First-principles data

When a C atom (bonded to H, 2 C and Ru, and to Zr of the surface) of intact adsorbed Ru(EtCp)2 on ZrO2(-111) (monoclinic, clean surface) (surface coverage 0.75 nm⁻²) is calculated with r2SCAN+rVV10, the bond length C-H is 1.08 Å, the bond length C-C is 1.44 Å, the bond length C-Ru is 2.15 Å, the bond length C-Zr (to the surface) is 2.80 Å and the height above the adsorbate-free surface's top heavy atom is 1.4 Å.

When a C atom (in C7H9Ru; bonded to 3 H and C) of the adsorbed product of the step O-H* + Ru(EtCp)(dmpd) → O-Ru(EtCp)* + Hdmpd (dmpd = 2,4-dimethylpentadienyl) on (-111)-oriented monoclinic HfO2 after surface hydroxylation (2.3 × 10¹⁴ terminal and 2.3 × 10¹⁴ bridging OH groups/cm²) (surface coverage 0.76 nm⁻²) is calculated with r2SCAN+rVV10 (remark: the product may have lower forms), the bond length C-H is 1.09 Å, the bond length C-C is 1.52 Å and the height above the adsorbate-free surface's top heavy atom is 1.7 Å.

We ran r2SCAN+rVV10 on a C atom (in C3H8N; bonded to 3 H and C) of the adsorbed product of the step Hf(NEtMe)4 → Hf(NEtMe)3* + NEtMe* on clean Si(100)-p(2×2) surface with asymmetric dimers (surface coverage 0.85 nm⁻²) (remark: the product may have lower forms) and found that its bond length C-H is 1.09 Å, its bond length C-C is 1.52 Å and its height above the adsorbate-free surface's top heavy atom is 2.6 Å.

When a C atom (bonded to H, O and 2 C) of intact adsorbed AlMe2(OiPr) on bare α-Al2O3(0001) (coverage 0.73 per nm²) is calculated with r2SCAN+rVV10 (remark: at best metastable, as a reacted form is lower), the bond length C-H is 1.10 Å, the bond length C-O is 1.44 Å, the bond length C-C is 1.52 Å and the height above the adsorbate-free surface's top heavy atom is 3.1 Å.

We ran r2SCAN+rVV10 on a C atom (bonded to H and 2 C; C-C 1.35 to 1.46 Å; the higher in binding energy of 2 such) of gaseous 1-isopropylcyclopentadiene (iPrCpH) (single molecule in vacuum) and found that its bond length C-H is 1.08 Å.

We ran r2SCAN+rVV10 on a C atom (in C2H6GaO; bonded to 2 H, C and Ga) of the adsorbed product of the step O-GaEt2* + H2O → O-GaEt(OH)* + C2H6 (earlier: GaEt3 binds at O-H and loses Et as C2H6) on am-InGaZnO4 with a surface OH concentration of 6.9 per nm² (surface coverage 0.86 nm⁻²) (remark: one small patch, and a learned potential made the glass; the surface is metastable, as it has a lower form; the product may have lower forms) and found that its bond length C-H is 1.09 Å, its bond length C-C is 1.53 Å, its bond length C-Ga is 1.94 Å and its height above the adsorbate-free surface's top heavy atom is 2.6 Å.

When a C atom (in C9H22N3, which has no bond to the surface; bonded to 3 H and C; one of 4 alike) of reacted N,N'-diisopropyl-N'',N''-dimethylguanidine (turned into C9H22N3 (with H from the slab, with no bond to the surface)) on α-cristobalite SiO2(101) with 4.9 single silanols per nm² (coverage 0.61 per nm²) is calculated with r2SCAN+rVV10 (remark: other products may be lower), the bond length C-H is 1.09 Å, the bond length C-C is 1.52 Å and the height above the adsorbate-free surface's top heavy atom is 2.6 Å.

We ran r2SCAN+rVV10 on a C atom (bonded to 3 H and C) of intact adsorbed EtOH on bare W(110) (coverage 0.88 per nm²) and found that its bond length C-H is 1.09 Å, its bond length C-C is 1.51 Å and its height above the adsorbate-free surface's top heavy atom is 3.7 Å.

We ran r2SCAN+rVV10 on a C atom (in C4H8O; bonded to H, C and O, and to O of the surface) of reacted butanal (turned into C4H9O2 (with OH from the slab, on Ti)) on TiN(111) covered by 2/3 ML O + 1/3 ML OH, both on the N sites that continue the bulk lattice (surface coverage 1.08 nm⁻²) (remark: an idealized termination; other products may be lower) and found that its bond length C-H is 1.09 Å, its bond length C-C is 1.51 Å, its bond length C-O is 1.51 Å, its bond length C-O (to the surface) is 1.37 Å and its height above the adsorbate-free surface's top heavy atom is 1.5 Å.

When a C atom (bonded to H, N and 2 C; C-N 1.47 Å, C-C 1.52 to 1.53 Å) of gaseous N,N'-diisopropyl-N'',N''-dimethylguanidine (Hguan) (single molecule in vacuum) is calculated with r2SCAN+rVV10, the bond length C-H is 1.09 Å.

When a C atom (in CH3Al; bonded to 3 H and Al) of reacted AlHMe2 (split into CH3Al (on Ir and O), H (on Ir) and CH3 (on O)) on Ir(111), with a quarter layer of O in fcc hollows (2×2) (coverage 0.98 per nm²) is calculated with r2SCAN+rVV10 (remark: other products may be lower), the bond length C-H is 1.09 Å, the bond length C-Al is 1.94 Å and the height above the adsorbate-free surface's top heavy atom is 2.6 Å.

We ran r2SCAN+rVV10 on a C atom (bonded to 3 H and N) of intact adsorbed MeNH2 on bare (0001)-oriented ruthenium surface (surface coverage 0.99 nm⁻²) and found that its bond length C-H is 1.09 Å, its bond length C-N is 1.48 Å and its height above the adsorbate-free surface's top heavy atom is 3.0 Å.

We ran r2SCAN+rVV10 on a C atom (bonded to H and 2 C; one of 6 alike) of gaseous benzene (C6H6) (single molecule in vacuum) and found that its bond length C-H is 1.08 Å and its bond length C-C is 1.39 Å.

When a C atom (in C13H17HfO; bonded to H, 2 C and Hf; one of 8 alike) of the adsorbed product of the step N-H* + Hf(MeCp)2Me(OMe) → N-Hf(MeCp)2(OMe)* + CH4 on β-Si3N4(0001) with 6.0 NH2 and 6.0 NH per nm² (coverage 0.67 per nm²) is calculated with r2SCAN+rVV10 (remark: the product may have lower forms), the bond length C-H is 1.08 Å, the shortest bond length C-C is 1.41 Å, the longest bond length C-C is 1.42 Å, the bond length C-Hf is 2.60 Å and the height above the adsorbate-free surface's top heavy atom is 4.2 Å.

When a C atom (bonded to 3 H and S) of intact adsorbed MeSH on bare NiAl(110) surface (surface coverage 1.08 nm⁻²) is calculated with r2SCAN+rVV10, the bond length C-H is 1.09 Å, the bond length C-S is 1.82 Å and the height above the adsorbate-free surface's top heavy atom is 3.2 Å.

When a C atom (bonded to 3 H and Al; one of 2 alike) of intact adsorbed AlMe2Cl on hydroxylated MgO(111) (13.1 bridging OH/nm²) (surface coverage 1.09 nm⁻²) is calculated with r2SCAN+rVV10, the bond length C-H is 1.10 Å, the bond length C-Al is 1.98 Å and the height above the adsorbate-free surface's top heavy atom is 2.9 Å.

We ran r2SCAN+rVV10 on a C atom (in C4H9S; bonded to 3 H and C) of reacted BuSH (split into C4H9S (on Rh) and H (on Rh)) on bare (111)-oriented rhodium surface (surface coverage 1.01 nm⁻²) (remark: other products may be lower) and found that its bond length C-H is 1.09 Å, its bond length C-C is 1.52 Å and its height above the adsorbate-free surface's top heavy atom is 3.6 Å.

When a C atom (bonded to H and 2 C, and to Mo of the surface; C-C 1.43 to 1.46 Å, C-surface Mo 2.25 Å; one of 2 alike) of intact adsorbed benzotriazole on bare Mo(110) (coverage 0.89 per nm²) is calculated with r2SCAN+rVV10, the bond length C-H is 1.08 Å and the height above the adsorbate-free surface's top heavy atom is 2.3 Å.

When a C atom (in C6H16NSi; bonded to H, N and 2 C; one of 2 alike) of reacted SiH3(NiPr2) (split into C6H16NSi (on Cu) and H (on Cu)) on bare (111)-oriented copper surface (surface coverage 1.14 nm⁻²) is calculated with r2SCAN+rVV10 (remark: other products may be lower), the bond length C-H is 1.09 Å, the bond length C-N is 1.47 Å, the bond length C-C is 1.53 Å and the height above the adsorbate-free surface's top heavy atom is 4.4 Å.

When a C atom (in C10H9Ru; bonded to H, 2 C and Ru, and to Ru of the surface) of reacted RuCp2 (split into C10H9Ru (on Al and Ru) and H (on Ru)) on bare RuAl(110) (coverage 1.00 per nm²) is calculated with r2SCAN+rVV10 (remark: other products may be lower), the bond length C-H is 1.11 Å, the shortest bond length C-C is 1.43 Å, the longest bond length C-C is 1.46 Å, the bond length C-Ru is 2.24 Å, the bond length C-Ru (to the surface) is 2.38 Å and the height above the adsorbate-free surface's top heavy atom is 2.4 Å.

We ran r2SCAN+rVV10 on a C atom (bonded to H and 2 C, and to Co of the surface; one of 2 alike) of intact adsorbed CpH on clean CoSi2(111) with the surface stacking sequence Si/Co/Si (surface coverage 0.91 nm⁻²) and found that its bond length C-H is 1.08 Å, its shortest bond length C-C is 1.39 Å, its longest bond length C-C is 1.50 Å, its bond length C-Co (to the surface) is 2.19 Å and its height above the adsorbate-free surface's top heavy atom is 1.7 Å.

We ran r2SCAN+rVV10 on a C atom (bonded to 3 H and Si; one of 3 alike) of gaseous chlorotrimethylsilane (SiMe3Cl) (isolated molecule) and found that its bond length C-H is 1.09 Å and its bond length C-Si is 1.86 Å.